Calculated properties

Compound & Symmetry & Case & Method & Remark & Result \\
\hline
SrCa2Cd & P4mm & - & LDA & - & N(E) within ~0.2 eV of E_F 0.948 states/eV per atom \\
high-temperature tetragonal niobium oxyphosphate & - & lattice fixed to that of NbAsO5 & HSE06 & - & calculated E_g 4.68 eV \\
C3BrN & P21/m & - & PBEsol+D3 & - & electron band mass 0.78 m_0 \\
Ti3Ir2ZnGaAl2 & Amm2 & - & PBEsol & - & bulk resistivity at room temperature 90.2 μΩ·cm \\
Be2Ge2PBi3 & C2 & - & r2SCAN+D3(BJ) & - & formation energy 0.14 eV/atom \\
AgCuZnPbTe4 & I-4 & - & PET-MAD-S 1.6 (machine-learned potential) & metallic, and in good metals electrons carry most of the heat; the lattice part leaves out scattering by electrons, so may be too high & lowest ω_opt(Γ) (< 0 if imaginary) 43.99 cm^-1; directionally averaged lattice thermal conductivity κ_L at room temperature 3.363 W/mK; lattice contribution to the thermal conductivity normal to the c axis at room temperature 3.457 W/mK; lattice thermal conductivity in the c direction at room temperature 3.175 W/mK; average lattice thermal conductivity of the isotopically pure crystal at room temperature 3.385 W/mK \\
ordered Ba0.75Sr0.25IBr & Pm & - & PET-OMat-S (machine-learned potential) & - & S-wave velocity of the polycrystalline material 1.470 km/s; θ_D from elastic constants 145.9 K \\
rubidium hexachlorotitanate & P-3m1 & lattice fixed to that of Cs2TiCl6 & HSE06 & - & calculated E_g 3.50 eV \\
Na3SeO4F & P-43m & - & WC & - & atomic volume 14.1 Å3/atom \\
Si7C & Amm2 & - & HSE06 & - & atomic volume 17.4 Å3/atom \\
Pt3IrSi2 & P-4m2 & - & PBEsol & - & θ_D from elastic constants 337.1 K \\
LaPdGeN & P4/nmm & - & rev-vdW-DF2 & - & calculated E_g 0.00 eV \\